Calculated properties

| Crystal | Space group | Case | Theory | Result |
|---|---|---|---|---|
| CSi2N4 | P21/m | uniaxial strain ∥ [010]: +1% | GFN1-xTB (tight binding) | mean atomic volume 9.4 Å3/atom |
| ordered MoS0.75Se1.25 | P3m1 | P3m1 ordered phase, 15% dissimilar pairs | PBE+D3(BJ) | cell length a 3.228 angstrom; cell length c 24.97 angstrom; density 6.447 g/cc; mean nearest-neighbor separation 2.465 angstrom |